Computed values

rutile titania, cobalt-on-titanium substitution (CoTi), total magnetic moment 4 μB for q = -1 and 3 μB for q = -2; r2SCAN meta-GGA (remark: the spin is unsure; a lower electronic state was found; depends on the cell's size; such barriers missed their lab check, and real ones can be far lower); classical barrier to electron trapping by the defect in charge state -1, from configuration-coordinate curves: 0.28 eV; electron capture barrier from Marcus theory (initial charge state -1): 0.24 eV
bare Mo(110) surface, surface Mo atom (bonded to 10 Mo, and to 2 O of the adsorbate; 0.2 Å above the adsorbate-free surface's top heavy atom) beside intact adsorbed 2,2,6,6-tetramethyl-3,5-heptanedione (enol), surface coverage 0.65 nm⁻²; PBEsol ΔSCF on r2SCAN+rVV10 geometries (remark: its lab check passed, but had no case like this); Mo 3d5/2 binding energy (referenced to the Fermi level, calibrated to one measured line): 228.06 eV; binding energy offset of the molybdenum 3d5/2 photoemission peak from the substrate's own peak: 0.16 eV